Computed values

1. TcBr3 [P63/mcm]: HSE calculated minimum vertical gap between the valence and conduction bands 1.55 eV
2. RuSe2 [Pa-3], on the r2SCAN structure: G0W0@r2SCAN, plus r2SCAN's shift by spin-orbit coupling calculated minimum vertical gap between the valence and conduction bands 0.93 eV